1. Y$_{5}$AuZn$_{2}$ (space group I4/mcm, tetragonal): DFT (r2SCAN) electrons per atom (filled shells, Y 4d) 2.2, band centre from the Fermi level (filled shells, Y 4d) -1.37 eV, electrons per atom (filled shells, Au 5d) 9.5, band centre from the Fermi level (filled shells, Au 5d) -4.94 eV, electrons per atom (filled shells, Zn 3d) 9.9, band centre from the Fermi level (filled shells, Zn 3d) -7.21 eV
2. YbBiBr$_{6}$ (space group R3, rhombohedral): r2SCAN+rVV10 electrons per atom (filled shells, Yb 5d) 1.9, electrons per atom (filled shells, Yb 4f) 13.2, band centre from the valence band top (filled shells, Yb 4f) -1.73 eV, electrons per atom (filled shells, Bi 6s) 2.0, band centre from the valence band top (filled shells, Bi 6s) -9.04 eV, electrons per atom (filled shells, Bi 6p) 2.0
3. TiRh4Zn2Si (space group P4/mmm): DFT (r2SCAN) electrons per atom (filled shells, Ti 3d) 2.8, band centre from the Fermi level (filled shells, Ti 3d) -3.09 eV, electrons per atom (filled shells, Rh 4d) 8.5, band centre from the Fermi level (filled shells, Rh 4d) -3.33 eV, electrons per atom (filled shells, Zn 3d) 10, band centre from the Fermi level (filled shells, Zn 3d) -7.72 eV
4. KMnGa$_{2}$(PO$_{4}$)$_{3}$·2H$_{2}$O (space group C2/c, monoclinic): r2SCAN+U electrons per atom (filled shells, O 2p) 5.0, band centre from the valence band top (filled shells, O 2p) -4.14 eV
5. InSnS$_{3}$ (space group P$\bar{3}$1m, trigonal): r2SCAN+rVV10 electrons per atom (filled shells, S 3p) 4.5, band centre from the valence band top (filled shells, S 3p) -2.59 eV
6. La$_{4}$IrSn$_{2}$ (space group C2/m, monoclinic): DFT (r2SCAN) electrons per atom (filled shells, Sn 5s) 1.4, band centre from the Fermi level (filled shells, Sn 5s) -7.12 eV, electrons per atom (filled shells, Sn 5p) 2.9, band centre from the Fermi level (filled shells, Sn 5p) -1.77 eV
7. elpasolite Rb$_{2}$NaGdF$_{6}$: DFT (r2SCAN) electrons per atom (filled shells, F 2p) 5.7, band centre from the valence band top (filled shells, F 2p) -1.58 eV
8. RbGaBr$_{3}$ (space group P2$_{1}$/c, monoclinic): r2SCAN+rVV10 electrons per atom (filled shells, Rb 4p) 6.0, band centre from the valence band top (filled shells, Rb 4p) -9.77 eV, electrons per atom (filled shells, Ga 4s) 1.1, band centre from the valence band top (filled shells, Ga 4s) -6.13 eV, electrons per atom (filled shells, Ga 4p) 1.7, electrons per atom (filled shells, Br 4p) 5.4